[r2SCAN+rVV10] otherwise H-covered Si(001)-2×1, band of the rock of SiH3 bonded to Si (2 modes per cell) at the reacting site after the step SiH3CH3(g) → SiH3* + CH3* (at the two atoms of one dimer (bare Si and bare Si)), 2.4 nm² cell (remark: not checked against measurements; the product may have lower forms): infrared intensity per cell for polarization perpendicular to the surface = 0.6 km/mol
[rev-vdW-DF2] α-cristobalite SiO2(101) with 4.9 single silanols per nm², band of the twist of CH2 bonded to two C (mixed with the rock of CH2 bonded to C and N; the lower in wavenumber of 2 such; one mode per cell) at the reacting site after the step O-H* + SiMe3(NC4H8) → O-SiMe2(NC4H8)* + CH4, 1.6 nm² cell (remark: not checked against measurements; the product may have lower forms): infrared intensity per cell for polarization perpendicular to the surface = 0.2 km/mol
[PBEsol] β-Si3N4(0001) with 6.0 NH2 and 6.0 NH per nm², band of the wag of NH2 bonded to Hf and Si (the 3rd highest in wavenumber of 4 such; one mode per cell) at the reacting site after the step N-H* + HfI4 → N-HfI3* + HI, 1.5 nm² cell (remark: not checked against measurements; the product may have lower forms; rough, from few k-points): in-plane IR intensity per cell (x + y) = 300 km/mol
[rev-vdW-DF2] hydroxylated α-Al2O3(0001), with 15.3 bridging OH per nm², band of the O-H stretch of OH bonded to Hf (3 modes per cell) at the reacting site before the step O-H* + O-Hf(OH)3* → (O)2Hf(OH)2* + H2O (earlier: HfCl4 binds at O-H and loses Cl as HCl, then H2O replaces the grafted group's Cl with OH, releasing HCl (three times)), 1.4 nm² cell (remark: not checked against measurements): infrared intensity per cell for polarization perpendicular to the surface = 52 km/mol
[rev-vdW-DF2] bare (110)-oriented Mo, band of the up-and-down vibration of H bonded to three Mo (mixed with the in-plane vibration of H bonded to three Mo; one mode per cell) at the reacting site after the step Me* → CH2* + H* (earlier: Me is adsorbed alone), 1.1 nm² cell (remark: not checked against measurements; the product may have lower forms): infrared intensity per cell for polarization perpendicular to the surface = 0.9 km/mol
[rev-vdW-DF2] bare (111)-oriented Al, band of the torsion of CH3 bonded to N (one mode per cell) at the reacting site after the step SiMe3* → SiMe2* + Me* (earlier: SiMe3(NMe2) dissociates at its bond to NMe2), 1.1 nm² cell (remark: not checked against measurements; the product may have lower forms): infrared intensity per cell for polarization perpendicular to the surface = 0.2 km/mol
[PBEsol] bare p(2x2) Ge(100) slab with buckled Ge–Ge dimers, band of the C-H stretch of CH3 bonded to N (the higher in wavenumber of 2 such; 2 modes per cell) at the reacting site after the step SiMe3(NMe2) → SiMe3* + NMe2*, 1.3 nm² cell (remark: not checked against measurements; the product may have lower forms): infrared intensity per cell for polarization perpendicular to the surface = 30 km/mol
[r2SCAN+rVV10] bare (0001)-oriented Ru, band of the symmetric Si-C stretch of CH3 bonded to Ru and Si (one mode per cell) at the reacting site before the step SiMe3* → SiMe2* + Me* (earlier: SiMe3(NMe2) dissociates at its bond to NMe2), 1.0 nm² cell (remark: not checked against measurements): infrared intensity per cell for polarization perpendicular to the surface = 1.1 km/mol
[PBEsol] hexagonal-phase La₂O₃(0001), bare, band of the rock of CH3 bonded to Si (mixed with the antisymmetric Si-C stretch of CH3 bonded to Si; the lower in wavenumber of 2 such; 2 modes per cell) at the reacting site after the step SiMe3(NMe2) → SiMe3* + NMe2*, 1.2 nm² cell (remark: not checked against measurements; the product may have lower forms; rough, from few k-points): in-plane IR intensity per cell (x + y) = 170 km/mol
[r2SCAN+rVV10] a-InGaZnO₄ terminated by OH at an areal density of 6.9 nm⁻², band of the In-O stretch of OH bonded to Ga and In (mixed with the Ga-O stretch of OH bonded to Ga and In; one mode per cell) at the reacting site before the step O-H* + O-AlMe2* → (O)2AlMe* + CH4 (earlier: AlMe3 monomer binds at O-H and loses Me as CH4), 1.2 nm² cell (remark: not checked against measurements; one small patch, and a learned potential made the glass; noisy force constants; less sure, as it couples to atoms that were held): infrared intensity per cell for polarization perpendicular to the surface = 1.5 km/mol
[PBEsol] bare (111)-oriented Ir, band of the bend of CH bonded to two C, Ir and Pt (mixed with the C-C stretch of CH bonded to two C and Pt; C-C stretch of CH2 bonded to C and Ir; the 3rd highest in wavenumber of 5 such; one mode per cell) at the reacting site after the step Pt(MeCp)Me3 → C9H15Pt* + H* (Pt(MeCp)Me3 dissociates at a C-H bond of the ring's methyl), 1.0 nm² cell (remark: not checked against measurements; the product may have lower forms): infrared intensity per cell for polarization perpendicular to the surface = 0.4 km/mol